Crystal, Space group, Method, Result
Bi2La3S, "P-3m1, #164", r2SCAN+rVV10, band center ε_6p − E_F of occupied Bi states -2.07 eV; sulfur 3p occupation number per atom 4.6; band center ε_3p − E_F of occupied S states -4.43 eV
Co2RuTa4Se12, C2/m, r2SCAN+rVV10, band center ε_4p − E_F of occupied Se states -3.49 eV
Na3Cr2PaTe6, C2/m, r2SCAN+rVV10, band center ε_5s − E_F of occupied Te states -11.38 eV; tellurium 5p occupation number per atom 4.7; band center ε_5p − E_F of occupied Te states -3.00 eV
Sn2AsS, "R-3m, #166", DFT (r2SCAN), band center ε_4p − E_F of occupied As states -3.14 eV; sulfur 3p occupation number per atom 4.5; band center ε_3p − E_F of occupied S states -3.59 eV
SnCuSbTe3, "P2_1/m, #11", r2SCAN+rVV10, band center ε_5s − E_F of occupied Sb states -9.32 eV; antimony 5p occupation number per atom 2.8; tellurium 5s occupation number per atom 1.8; band center ε_5s − E_F of occupied Te states -11.59 eV; tellurium 5p occupation number per atom 4.3; band center ε_5p − E_F of occupied Te states -3.12 eV
TiMo2Se4S2, P3m1, r2SCAN+rVV10, band center ε_3p − E_F of occupied S states -3.11 eV
Cr2InSe4, "Fd-3m, #227", DFT (r2SCAN), band center ε_4p − E_F of occupied Se states -3.96 eV
In4HgTe3, "Pmn2_1, #31", r2SCAN+rVV10, band center ε_5s − E_F of occupied Te states -11.51 eV; tellurium 5p occupation number per atom 4.3; band center ε_5p − E_F of occupied Te states -3.08 eV